DFT results

At the ωB97M-V//ωB97X-D3(BJ) level, the gas-phase dissociation In(OMe)3⁻ → In(OMe)2⁻ + OCH3 (remark: not checked against measurements) shows a dissociation energy at 0 K of 1.74 eV.